Ti2AuC (No. 164) / r2SCAN / bulk modulus K: 152 GPa
Hf2RuPdAs2 (I-42d), (114) surface / r2SCAN (remark: may be polar) / surface energy: 1.87 J/m2
ZnGa2SiAs4 (No. 111) / r²SCAN+rVV10 / shallow-donor binding energy in the hydrogenic effective-mass approximation: 14.3 meV / donor Bohr radius: 38.1 Å / static dielectric constant for point-charge screening: 13.3
Ni6SiTe2 (No. 107) / r2SCAN (remark: the magnetic order is undecided) / net spin moment: 0.02 μ_B/atom
GdNi3Co4O12 (No. 204) / r2SCAN / E_f: -1.51 eV atom⁻¹
TlRhO2(OH)2 (No. 7) / HSE06 / computed bandgap: 1.83 eV
Ba2PtSe (No. 166) / r2SCAN / shear modulus: 21 GPa / elastic modulus: 53 GPa
SrSnSe2 (No. 123) / r²SCAN+rVV10 / net spin moment: 0.00 μ_B/atom
KPtSe2 (No. 139) / r²SCAN+rVV10 / density: 5.86 g/cm3 / energy above the convex hull of competing phases: 565 meV/atom / atomization energy per atom: 3.38 eV atom⁻¹ / DOS(EF): 0.93 per eV per atom
ThP2O7 (No. 2) / r2SCAN / net spin moment: 0.00 μ_B/atom
Nd16O25 (No. 146) / r2SCAN / E_f: -3.49 eV atom⁻¹
Mo2Ir2B (No. 194) / r2SCAN / shear modulus: 129 GPa / elastic modulus: 340 GPa